Computed values

CaTi4S8 [R-3m] by PET-OMat-S (machine-learned potential) => volume per atom 21.3 Å³ per atom